{"compound": "MgAl2Se4", "space_group": "I-4, #82", "method": "HSE06 hybrid DFT", "calculated min. direct gap [eV]": 3.78, "calculated band gap with SOC [eV]": 3.65}
{"compound": "Ni5Rh4", "space_group": "I4/mmm", "system": "(301) surface", "method": "RPBE", "E_ads(H) from RPBE [eV]": -0.44, "RPBE adsorption energy of OH [eV]": 0.20, "RPBE ΔΔE_ads (H − OH) [eV]": -0.64}
{"compound": "Mg7Ag2", "space_group": "P-3m1, #164", "method": "r²SCAN, harmonic", "r2SCAN frequency of the lowest optical mode at Γ (negative values denote imaginary frequencies) [1/cm]": 47, "r2SCAN maximum zone-center phonon frequency without the nonanalytic correction [1/cm]": 285, "softest cell-doubling zone-boundary phonon in r2SCAN (imaginary frequencies given as negative) [1/cm]": 21, "wavenumber of the largest imaginary mode at the r²SCAN level (written as negative, 0 if absent) [1/cm]": 0, "maximum phonon frequency (r2SCAN) [1/cm]": 303, "mean phonon wavenumber at the r²SCAN level [1/cm]": 168}
{"compound": "MgIn2N2", "space_group": "R-3m", "system": "interstitial Li", "method": "the study of a defect (r²SCAN, against HSE06's band edges)", "formation energy of the defect with the Fermi level at mid-gap, under growth conditions that favour it [eV]": 0.99, "formation energy of the interstitial with the Fermi level at midgap, referenced to the pure element [eV]": 0.06}